Calculated properties

Compound, System, Theory, Remark, Result
AlSb (space group F-43m) doped with 5.4×10²⁰ cm⁻³ Te occupying 3.12% of the Sb sublattice, "periodic array of neutral dopants, at the undoped r2SCAN+rVV10 lattice, no spin-orbit coupling", LAK on r2SCAN geometries, not checked against measurements, "Fermi-surface band velocity as a fraction of the undoped band's, corrected for folding by the dopant superlattice 0.97; unfolded spectral weight at the Fermi wave vector kF 92 %; tellurium admixture in the band at the Fermi energy 4.3 %; fraction of the band on the replaced host atom prior to doping, at the Fermi surface 1.8 %"
β-Ga2O3:Se (C2/m) with [Se] = 3.2×10²¹ cm⁻³ (5.56% of the O sites), "periodic array of neutral dopants, site beside 3 Ga (1 of them tetrahedral), at the undoped r2SCAN lattice, no spin-orbit coupling", TASK on r2SCAN geometries, not checked against measurements, "ratio of doped to pristine conduction band velocity where EF would lie with one electron per dopant, corrected for the array's zone folding 0.98; Bloch character of the unfolded conduction band at the filling level for one electron per dopant atom 88 %; relative Se weight in conduction-band states at the one-electron-per-dopant filling level 3.1 %; replaced-atom character of the undoped conduction band at the energy corresponding to a filling of one electron per dopant 3.0 %"
"HfS2:Re (space group P-3m1) with Re substituting 4.17% of Hf, [Re_Hf] = 6.2×10²⁰ cm⁻³", "bulk layered crystal, periodic array of neutral dopants, at the undoped r2SCAN+rVV10 lattice, no spin-orbit coupling", r2SCAN on r2SCAN+rVV10 geometries, not checked against measurements, "ratio of doped to pristine conduction band velocity where EF would lie with one electron per dopant, corrected for the array's zone folding 0.88; Bloch character of the unfolded conduction band at the filling level for one electron per dopant atom 66 %; relative Re weight in conduction-band states at the one-electron-per-dopant filling level 19 %; replaced-atom character of the undoped conduction band at the energy corresponding to a filling of one electron per dopant 3.4 %"
Zn2SnO4 (P4122) with Si on 12.5% of the Sn sites (1.5×10²¹ cm⁻³), "periodic array of neutral dopants, at the undoped r2SCAN lattice, no spin-orbit coupling", TASK on r2SCAN geometries, not checked against measurements, "ratio of doped to pristine conduction band velocity where EF would lie with one electron per dopant, corrected for the array's zone folding 1; Bloch character of the unfolded conduction band at the filling level for one electron per dopant atom 96 %; relative Si weight in conduction-band states at the one-electron-per-dopant filling level 0.5 %; replaced-atom character of the undoped conduction band at the energy corresponding to a filling of one electron per dopant 3.1 %"
2H-WS2 (P63/mmc) with Cl on 1.56% of the S sites (5.7×10²⁰ cm⁻³), "bulk layered crystal, periodic array of neutral dopants, at the undoped r2SCAN+rVV10 lattice, site symmetry m, no spin-orbit coupling", LAK on r2SCAN+rVV10 geometries, "not checked against measurements; another form is close in energy, and other methods may prefer it", "ratio of doped to pristine conduction band velocity where EF would lie with one electron per dopant, corrected for the array's zone folding 0.91; Bloch character of the unfolded conduction band at the filling level for one electron per dopant atom 92 %; relative Cl weight in conduction-band states at the one-electron-per-dopant filling level 1.2 %; replaced-atom character of the undoped conduction band at the energy corresponding to a filling of one electron per dopant 0.3 %"
"W_Zn-doped Zn2SnO4 (P4122) at 6.25% site fraction, 1.5×10²¹ W/cm³", "periodic array of neutral dopants, site beside 6 O, at the undoped r2SCAN lattice, site symmetry 2, no spin-orbit coupling", LAK on r2SCAN geometries, not checked against measurements, "Fermi-surface band velocity as a fraction of the undoped band's, corrected for folding by the dopant superlattice 0.97; unfolded spectral weight at the Fermi wave vector kF 97 %; tungsten admixture in the band at the Fermi energy 2.4 %; fraction of the band on the replaced host atom prior to doping, at the Fermi surface 1.1 %"
"Ce_Sn-doped Zn2SnO4 (P4122) at 12.5% site fraction, 1.5×10²¹ Ce/cm³", "periodic array of neutral dopants, at the undoped r2SCAN lattice, no spin-orbit coupling", LAK on r2SCAN geometries, not checked against measurements, "ratio of doped to pristine conduction band velocity where EF would lie with one electron per dopant, corrected for the array's zone folding 0.99; Bloch character of the unfolded conduction band at the filling level for one electron per dopant atom 84 %; relative Ce weight in conduction-band states at the one-electron-per-dopant filling level 4.6 %; replaced-atom character of the undoped conduction band at the energy corresponding to a filling of one electron per dopant 2.8 %"
"Se-doped In2O3 (Ia-3, 6.25% of In sites substituted, 1.9×10²¹ cm⁻³)", "periodic array of neutral dopants, site beside 6 O, at the undoped r2SCAN lattice, site symmetry 1, no spin-orbit coupling", DFT-r2SCAN, "not checked against measurements; another form is close in energy, and other methods may prefer it", "Fermi-surface band velocity as a fraction of the undoped band's, corrected for folding by the dopant superlattice 0.88; unfolded spectral weight at the Fermi wave vector kF 84 %; selenium admixture in the band at the Fermi energy 3.1 %; fraction of the band on the replaced host atom prior to doping, at the Fermi surface 3.4 %"